DFT results

* Mg2CdAg3 (P-3m1): PBEsol D(E) averaged from about 0.4 eV below to about 0.4 eV above EF 0.276 states/eV per atom
* (10-11)-oriented Ni2Cu3 surface (R-3m), 8.7 Å film: RPBE (remark: doubtful: it includes the strain energy of another functional's geometry) surface energy per unit area 2.03 J m⁻²
* CsCl-type RuAl: PBEsol D(E) averaged from about 0.4 eV below to about 0.4 eV above EF 0.729 states/eV per atom
* Zn3Cd2S4Se (Cm): r2SCAN average distance d_avg from Cd to the 4 nearest atoms 2.550 Å, average distance d_avg from Zn to the 4 nearest atoms 2.373 Å
* Ni2Al5 (R-3m), Si_Al (site 2 of 3), 1 in 20: PET-MAD-S 1.6 (machine-learned potential) substitution energy E_sub 0.38 eV
* InAs, (10-10)-oriented film, about 8 Å thick, with N for the outermost As: HSE06@PBE valence band maximum below the vacuum level 5.13 eV
* InGaPAs (R3m), (11-20) surface, 12.4 Å film: PBE valence band maximum below the vacuum level 5.07 eV
* (1 0 0)-oriented Pd2GeSi surface (Pmn2_1), 3.5 Å film: PET-OMat-S (machine-learned potential) surface energy per unit area 0.98 J m⁻²